First-principles data

r2SCAN on r2SCAN+rVV10 geometries gives a C atom (in C7H17HfN2O2; bonded to H and 2 O) of the adsorbed product of the step O-Hf(NEtMe)3* + HCOOH → O-Hf(NEtMe)2(O2CH)* + HNEtMe (earlier: Hf(NEtMe)4 binds at O-H and loses NEtMe as HNEtMe) on α-cristobalite SiO2(101) with 4.9 single silanols per nm² (coverage 0.61 per nm²) (remark: the product may have lower forms; less sure, as electrons probably drifted into a level that the hole pulls down) a Bader charge of C (with the core hole, counting its charge) of 0.42 e and an adsorbate's gain of Bader electrons with the core hole (which overstates the charge transfer) of 0.13. r2SCAN on r2SCAN+rVV10 geometries predicts that a C atom (bonded to 2 H, N and C; one of 6 alike) of intact adsorbed Ta(NtBu)(NEt2)3 on amorphous Al2O3 with 7.2 OH groups/nm² (at a coverage of 0.45/nm²) (remark: one small patch, and a learned potential made the glass; the surface is metastable, as it has a lower form; at best metastable, as a reacted form is lower) has a Bader charge of C (ground state) of 0.47 e, a Bader charge of C (with the core hole, counting its charge) of -0.74 e, an adsorbate's gain of Bader electrons with the core hole (which overstates the charge transfer) of 0.05 and a range of the initial-state C 1s shifts over the like atoms (highest less lowest) of 0.47 eV. r2SCAN on r2SCAN+rVV10 geometries predicts that a C atom (bonded to 2 O and C) of intact adsorbed acetic acid on fluorinated monoclinic HfO2(001), with 7.6 bridging F per nm² (coverage 0.95 per nm²) (remark: one of several forms of this termination; the surface is metastable, as it has a lower form) has a Bader charge of C (ground state) of 1.59 e. r2SCAN on r2SCAN+rVV10 geometries gives a C atom (in a molecule with no bond to the surface; bonded to H and 2 C) of intact adsorbed 2,2,6,6-tetramethyl-3,5-heptanedione (enol) on NH2/NH-terminated β-Si3N4(0001) with 6.0 NH2 nm⁻² and 6.0 NH nm⁻² (at a coverage of 0.67/nm²) a Bader charge of C (ground state) of 0.05 e, a Bader charge of C (with the core hole, counting its charge) of -1.28 e and an adsorbate's gain of Bader electrons with the core hole (which overstates the charge transfer) of 0.06. r2SCAN on r2SCAN+rVV10 geometries gives a C atom (in C2H6Al; bonded to 3 H and Al) of the adsorbed product of the step AlMe3 → AlMe2* + Me* on adsorbate-free Cu (100) facet (at a coverage of 0.99/nm²) (remark: the product may have lower forms) a Bader charge of C (ground state) of -0.70 e, a Bader charge of C (with the core hole, counting its charge) of -1.32 e and an adsorbate's gain of Bader electrons with the core hole (which overstates the charge transfer) of 0.63.